Calculated properties

* gas-phase ion-pair formation e⁻ + LaCl2(OtBu) → LaCl2⁺ + OtBu⁻ + e⁻: B2GP-PLYP-D3(BJ)//ωB97X-D3(BJ) (remark: not checked against measurements) thermodynamic threshold energy at 0 K 9.24 eV
* gas-phase dissociative ionization e⁻ + Si(NMe2)2(OiPr) → Si(NMe2)(OiPr) + NMe2⁺ (rearranged) + 2 e⁻: ωB97M-V//ωB97X-D3(BJ) (remark: not checked against measurements) thermodynamic threshold energy at 0 K 7.49 eV
* gas-phase dissociative electron attachment e⁻ + Ni(OH)(dmap) → Ni(dmap) + OH⁻, dmap: 1-dimethylamino-2-propoxo: r2SCAN-D4//ωB97X-D3(BJ) (remark: not checked against measurements) thermodynamic threshold energy at 0 K 2.72 eV
* gas-phase dissociative electron attachment e⁻ + Mo(CO)5(NMe3) → Mo(CO)5⁻ + NMe3: B2GP-PLYP-D3(BJ)//ωB97X-D3(BJ) (remark: not checked against measurements) thermodynamic threshold energy at 0 K -0.44 eV
* the gas-phase dissociative ionization e⁻ + CrCp(CO)2(NO) → Cr(CO)2(NO)⁺ + Cp + 2 e⁻: r2SCAN-D4//ωB97X-D3(BJ) (remark: not checked against measurements; the double hybrid and the other functionals disagree; a ground state's spin is unsure) thermodynamic threshold energy at 0 K 12.30 eV
* the gas-phase dissociative electron attachment e⁻ + Mg(OH)(hfac) → Mg(hfac)⁻ + OH, hfac: hexafluoroacetylacetonato: PBE0-D3(BJ)//ωB97X-D3(BJ) (remark: not checked against measurements; a ground state's spin is unsure) thermodynamic threshold energy at 0 K 2.73 eV
* Cl⁻/MoCl5(thf) DEA channel (gas phase, MoCl4(thf) as the neutral fragment), thf: tetrahydrofuran: B2GP-PLYP-D3(BJ)//ωB97X-D3(BJ) (remark: not checked against measurements) thermodynamic threshold energy at 0 K -1.52 eV
* the gas-phase dissociative electron attachment e⁻ + Pt(MeCp)HMe2 → Pt(MeCp)HMe + CH3⁻: PBE0-D3(BJ)//ωB97X-D3(BJ) (remark: not checked against measurements) thermodynamic threshold energy at 0 K 2.36 eV
* gas-phase dissociative ionization e⁻ + SiBr(OMe)3 → Si(OMe)3 + Br⁺ + 2 e⁻: CCSD(T)//ωB97X-D3(BJ) (remark: not checked against measurements) thermodynamic threshold energy at 0 K 16.10 eV
* gas-phase dissociative electron attachment e⁻ + Sc(NH2)(OiPr)2 → Sc(OiPr)2 + NH2⁻: r2SCAN-D4//ωB97X-D3(BJ) (remark: not checked against measurements) thermodynamic threshold energy at 0 K 3.51 eV
* the gas-phase ion-pair formation e⁻ + MoO(NMe2)2 → MoO(NMe2)⁻ + NMe2⁺ (rearranged) + e⁻: PBE0-D3(BJ)//ωB97X-D3(BJ) (remark: not checked against measurements) thermodynamic threshold energy at 0 K 8.33 eV
* gas-phase dissociative ionization e⁻ + Cr(CO)4(SMe2) → Cr(CO)3(SMe2)⁺ + CO + 2 e⁻: r2SCAN-D4//ωB97X-D3(BJ) (remark: not checked against measurements; a ground state's spin is unsure) thermodynamic threshold energy at 0 K 8.70 eV
* gas-phase ion-pair formation e⁻ + InH(NMe2) → InH⁻ + NMe2⁺ (rearranged) + e⁻: ωB97M-V//ωB97X-D3(BJ) (remark: not checked against measurements) thermodynamic threshold energy at 0 K 6.54 eV
* the gas-phase ion-pair formation e⁻ + YH(NMe2)2 → YH(NMe2)⁻ + NMe2⁺ (rearranged) + e⁻: CCSD(T)//ωB97X-D3(BJ) (remark: not checked against measurements) thermodynamic threshold energy at 0 K 8.54 eV
* gas-phase dissociative ionization e⁻ + NbO(OH)(OiPr)2 → Nb(OH)(OiPr)2⁺ + O + 2 e⁻: ωB97M-V//ωB97X-D3(BJ) (remark: not checked against measurements) thermodynamic threshold energy at 0 K 13.32 eV
* gas-phase dissociative electron attachment e⁻ + Zr(OMe)3(OSiMe3) → Zr(OMe)2(OSiMe3) + OCH3⁻: r2SCAN-D4//ωB97X-D3(BJ) (remark: not checked against measurements) thermodynamic threshold energy at 0 K 3.26 eV
* gas-phase ion-pair formation e⁻ + CuCp(N2) → CuCp⁻ + N2⁺ + e⁻: CCSD(T)//ωB97X-D3(BJ) (remark: not checked against measurements; some of this molecule's thresholds have a large triples correction; a structure keeps a stray imaginary mode) thermodynamic threshold energy at 0 K 16.01 eV
* gas-phase dissociative electron attachment e⁻ + AlMe3(AsH3) → AlMe2(AsH3)⁻ (as loosely held pieces) + CH3: B2GP-PLYP-D3(BJ)//ωB97X-D3(BJ) (remark: not checked against measurements; another form is lower in this method) thermodynamic threshold energy at 0 K 2.89 eV
* gas-phase dissociative ionization e⁻ + NbF5(PMe3) → NbF5⁺ + PMe3 + 2 e⁻: r2SCAN-D4//ωB97X-D3(BJ) (remark: not checked against measurements) thermodynamic threshold energy at 0 K 14.36 eV
* gas-phase dissociative ionization e⁻ + Si(OMe)3(Me-amd) → Si(OMe)3 + Me-amd⁺ (rearranged) + 2 e⁻, Me-amd: N,N'-dimethylacetamidinato: r2SCAN-D4//ωB97X-D3(BJ) (remark: not checked against measurements) thermodynamic threshold energy at 0 K 12.29 eV
* gas-phase dissociative ionization e⁻ + La(NH2)(OiPr)2 → La(NH2)(OiPr)⁺ + OiPr + 2 e⁻: ωB97M-V//ωB97X-D3(BJ) (remark: not checked against measurements) thermodynamic threshold energy at 0 K 9.49 eV
* gas-phase dissociative ionization e⁻ + Ru(CO)4(py) → Ru(CO)3(py) + CO⁺ + 2 e⁻, py: pyridine: PBE0-D3(BJ)//ωB97X-D3(BJ) (remark: not checked against measurements) thermodynamic threshold energy at 0 K 15.23 eV
* gas-phase dissociative ionization e⁻ + MnCp(CO)2(N2) → MnCp(CO)2 + N2⁺ + 2 e⁻: PBE0-D3(BJ)//ωB97X-D3(BJ) (remark: the double hybrid and the other functionals disagree; a ground state's spin is unsure) thermodynamic threshold energy at 0 K 16.62 eV
* the gas-phase dissociative electron attachment e⁻ + MgCp(OtBu) → Mg(OtBu)⁻ + Cp: ωB97M-V//ωB97X-D3(BJ) (remark: not checked against measurements) thermodynamic threshold energy at 0 K 2.27 eV
* gas-phase dissociative ionization e⁻ + TaCl4(hfac) → TaCl4⁺ + hfac + 2 e⁻, hfac: hexafluoroacetylacetonato: B2GP-PLYP-D3(BJ)//ωB97X-D3(BJ) (remark: not checked against measurements) thermodynamic threshold energy at 0 K 11.61 eV
* the gas-phase dissociative ionization e⁻ + NbF4(OiPr) → NbF3(OiPr)⁺ + F + 2 e⁻: PBE0-D3(BJ)//ωB97X-D3(BJ) (remark: not checked against measurements) thermodynamic threshold energy at 0 K 12.09 eV
* the gas-phase dissociative electron attachment e⁻ + BMe2(CH2Ph) → BMe(CH2Ph) + CH3⁻: ωB97M-V//ωB97X-D3(BJ) (remark: not checked against measurements) thermodynamic threshold energy at 0 K 4.47 eV
* gas-phase ion-pair formation e⁻ + Sn(tBu)(NMe2)2 → Sn(tBu)(NMe2)⁻ + NMe2⁺ (rearranged) + e⁻: B2GP-PLYP-D3(BJ)//ωB97X-D3(BJ) (remark: not checked against measurements) thermodynamic threshold energy at 0 K 6.32 eV
* the gas-phase ion-pair formation e⁻ + Pt(CO)2(py) → Pt(CO)2⁻ + pyridine⁺ + e⁻, py: pyridine: ωB97M-V//ωB97X-D3(BJ) (remark: not checked against measurements) thermodynamic threshold energy at 0 K 8.86 eV
* gas-phase dissociative electron attachment e⁻ + MnCp(CO)2(N2) → Mn(CO)2(N2) + Cp⁻: r2SCAN-D4//ωB97X-D3(BJ) (remark: not checked against measurements; the double hybrid and the other functionals disagree) thermodynamic threshold energy at 0 K 2.72 eV
* gas-phase ion-pair formation e⁻ + Mg(OH)(hfac) → Mg(OH)⁺ + hfac⁻ + e⁻, hfac: hexafluoroacetylacetonato: B2GP-PLYP-D3(BJ)//ωB97X-D3(BJ) (remark: not checked against measurements) thermodynamic threshold energy at 0 K 8.82 eV
* gas-phase dissociative ionization e⁻ + LaH(iPr)2 → La(iPr)2⁺ + H + 2 e⁻: CCSD(T)//ωB97X-D3(BJ) (remark: not checked against measurements) thermodynamic threshold energy at 0 K 7.33 eV